DFT results

| Crystal | Space group | Case | Functional | Result |
|---|---|---|---|---|
| Nb<sub>4</sub>GeC<sub>2</sub>Sb | P-6m2 | gallium at the germanium position (Ga<sub>Ge</sub>), on 1 of 4 sublattice sites | r2SCAN+rVV10 | ΔE<sub>sub</sub> 0.21 eV |
| Y<sub>6</sub>NiSi<sub>2</sub> | P-62m | - | MACE-MPA-0 (machine-learned potential) | elastic modulus C<sub>44</sub> 29.21 GPa; Voigt-Reuss-Hill Poisson ratio ν<sub>VRH</sub> 0.334; longitudinal wave speed c<sub>L</sub> in a polycrystal 4.307 km/s; polycrystalline transverse sound velocity 2.150 km/s; Debye temperature (elastic) 247.4 K |
| MnAu<sub>2</sub>Ag<sub>6</sub> | P-1 | - | DFT (PBEsol) | a 3.986 angstrom; b lattice parameter 6.354 angstrom; unit-cell parameter c 6.490 angstrom; crystal density 12.28 g/cm3; mean nearest-neighbor separation 2.807 angstrom; mean nearest-neighbour (NN) distance of manganese for a coordination number of 12 2.838 angstrom |
| SrMoF<sub>6</sub> | R-3 | oxygen at the fluorine position (O<sub>F</sub>), 16.7% O doping | GAM | electronic density of states near the Fermi level (within about 0.4 eV) 0.025 states/eV per atom; spin polarisation of the electronic states near the Fermi level 98.06 %; M<sub>tot</sub> per cell 1 Bohr magnetons; largest on-site spin moment 0.938 Bohr magnetons |